Q: What does r²SCAN give for Ba2Pd3P3 (space group No. 71)?
A: The electrons per atom (filled shells, Ba 5p) is 6.0, the band centre from the Fermi level (filled shells, Ba 5p) is -13.14 eV, the electrons per atom (filled shells, Pd 4d) is 9.4, the band centre from the Fermi level (filled shells, Pd 4d) is -3.00 eV, the electrons per atom (filled shells, P 3p) is 4.0 and the band centre from the Fermi level (filled shells, P 3p) is -3.43 eV.

Q: What does r²SCAN+rVV10 give for Pb2Bi2Se5 (space group P-3m1)?
A: The mean Bader charge (Pb) is 0.94 e, the mean Bader charge (Bi) is 1.11 e and the mean Bader charge (Se) is -0.82 e.

Q: What does r²SCAN give for NbP2 (space group No. 12)?
A: The mean Bader basin volume (Nb) is 12.4 Å³ and the mean Bader basin volume (P) is 17.9 Å³.

Q: What does r²SCAN give for SrCoAl4 (space group No. 51)?
A: The mean Bader charge (Sr) is 1.28 e, the mean Bader charge (Co) is -4.33 e and the mean Bader charge (Al) is 0.76 e.

Q: What does r²SCAN give for Zr5Ga3 (space group P63/mcm)?
A: The mean Bader basin volume (Zr) is 17.8 Å³ and the mean Bader basin volume (Ga) is 24.8 Å³.

Task: estimate the r²SCAN with spin–orbit coupling result for SrVO3Cl (space group No. 62).
Answer: valence spin splitting 0.00 meV, valence spin splitting coefficient α 0.00 eV Å, conduction spin splitting 0.00 meV and conduction spin splitting coefficient α 0.00 eV Å

Q: What does r²SCAN give for LaScSi3 (space group No. 63)?
A: The volume is 20.2 Å³/atom.

Q: What does r²SCAN give for Sc2CuSi (space group No. 38)?
A: The formation energy is -0.58 eV/atom.

Q: What does r²SCAN give for Ca6Sn2O (space group No. 225)?
A: The bulk modulus is 44 GPa.

Task: estimate the r²SCAN+rVV10 result for C12H24HgI2O6 (space group No. 12).
Answer: field gradient Vzz (I) 67.8 ×10²¹ V/m², field gradient's asymmetry (I) 0.03, quadrupole coupling size (I) 1127 MHz and highest NQR line (I) 338 MHz

Task: estimate the r²SCAN result for ScAu2Ga (space group No. 194).
Answer: mean Bader charge (Sc) 1.70 e, mean Bader charge (Au) -1.07 e and mean Bader charge (Ga) 0.43 e

Task: estimate the r²SCAN result for LaRuGa (space group P4/nmm).
Answer: interband ε2 (0.5 eV) 42, interband ε2 (0.75 eV) 31, interband ε2 (1 eV) 22, interband ε2 (1.25 eV) 24, interband ε2 (1.5 eV) 22 and interband ε2 (2 eV) 24

Q: What does r²SCAN give for LaPd9In2 (space group No. 123)?
A: The states at the Fermi level is 0.54 per eV per atom.

Q: What does r²SCAN with spin–orbit coupling give for BaAgInSe3 (space group P21/m)?
A: The valence spin splitting is 0.00 meV, the valence spin splitting coefficient α is 0.00 eV Å, the conduction spin splitting is 0.00 meV and the conduction spin splitting coefficient α is 0.00 eV Å.

Task: estimate the r²SCAN+rVV10 result for Fr2AgInCl6 (space group No. 225).
Answer: field gradient Vzz (Fr) 0.00 ×10²¹ V/m², field gradient Vzz (Ag) 0.00 ×10²¹ V/m², field gradient Vzz (In) 0.00 ×10²¹ V/m², field gradient Vzz (Cl) 14.4 ×10²¹ V/m², field gradient's asymmetry (Cl) 0.00 and quadrupole coupling size (Cl) 28.4 MHz

Q: What does r²SCAN give for TiRhPtSn (space group I-4m2)?
A: The sizes of spin moments (with spin-orbit coupling, Ti) is 0.40 μB, the sizes of spin moments (with spin-orbit coupling, Rh) is 0.26 μB and the net spin moment (with spin-orbit coupling) is 0.86 μB per formula unit.

Task: estimate the r²SCAN result for Y3Mg3Rh2Ag (space group No. 189).
Answer: calculated band gap 0.00 eV

Task: estimate the r²SCAN result for Y5P4Se (space group No. 71).
Answer: nearest neighbours (Y–P) 2.76 Å and nearest neighbours (Y–Se) 2.84 Å

Q: What does r²SCAN+U shifted to the HSE06 gap give for NaSc2UO6 (space group No. 146)?
A: The refractive index at long wavelengths is 1.99, the electronic permittivity is 3.98, the refractive index at 589 nm is 2.04, the birefringence at long wavelengths is 0.036, the birefringence at 589 nm is 0.038 and the Abbe number is 31.

Task: estimate the HSE06 result for CuGaI4 (space group I-4).
Answer: calculated band gap 2.76 eV

Task: estimate the r²SCAN+rVV10 result for Rb2CuCl4 (space group No. 123).
Answer: nearest neighbours (Cu–Cl) 2.27 Å and nearest neighbours (Rb–Cl) 3.33 Å

Task: estimate the HSE06 result for (HCl)2(Cl2) (space group Cm).
Answer: calculated least direct gap 4.28 eV and calculated band gap with spin-orbit coupling 4.17 eV

Task: estimate the r²SCAN+rVV10 result for Ag2HgAuI6 (space group No. 1).
Answer: energy above hull 58 meV/atom, cohesive energy 2.13 eV/atom, density 6.55 g/cm³ and formation energy with spin-orbit coupling -0.157 eV/atom

Q: What does r²SCAN+rVV10 give for Sr2Sn2N (space group No. 11)?
A: The plasma frequency is 2.06 eV, the rms Fermi velocity is 3.79 ×10⁵ m/s, the resistivity times mean free path is 49.8 ×10⁻¹⁶ Ω m², the lowest plasma frequency is 0.75 eV, the highest plasma frequency is 3.10 eV and the resistivity times mean free path along best axis is 23.8 ×10⁻¹⁶ Ω m².

Q: What does r²SCAN shifted to the HSE06 gap give for K3LiSi4 (space group No. 62)?
A: The calculated onset above band gap is 0.10 eV, the onset of direct absorption at 10 per μm is 2.43 eV, the direct absorption at 589 nm is 0.00 per μm and the efficiency of an ideal solar cell 0.5 μm thick by direct absorption is 17.5 %.

Q: What does r²SCAN give for Sc3Cu2Zn9 (space group Immm)?
A: The bulk modulus is 97 GPa.

Q: What does r²SCAN+rVV10 give for TlYIn2Br6 (space group R3)?
A: The shear modulus is 3.6 GPa, the Young's modulus is 9.7 GPa, the Poisson ratio is 0.37, the density is 4.75 g/cm³, the hydrostatic bulk modulus is 8.2 GPa and the universal anisotropy index is 3.6.

Task: estimate the r²SCAN result for SrAg2Zn3 (space group No. 191).
Answer: shear modulus 27.7 GPa, Young's modulus 73.2 GPa, Poisson ratio 0.32, density 7.06 g/cm³, hydrostatic bulk modulus 67.1 GPa and universal anisotropy index 0.08

Task: estimate the r²SCAN result for YSc2Pt2In3 (space group Amm2).
Answer: states at Fermi level with spin-orbit coupling 0.51 per eV per atom

Q: What does r²SCAN+U give for Mg30MnAlO32 (space group No. 123)?
A: The formation energy is -2.97 eV/atom.

Task: estimate the r²SCAN result for Mg2Zn5 (space group Ibam).
Answer: volume 16.2 Å³/atom

Q: What does HSE06 give for BaLaMgSbO6 (space group No. 216)?
A: The calculated least direct gap is 5.24 eV, the calculated band gap with spin-orbit coupling is 5.23 eV and the calculated least direct gap with spin-orbit coupling is 5.23 eV.